Computed values

MnCu2V2O8 (space group P-1) by r2SCAN -> net spin moment 0.00 μ_B/atom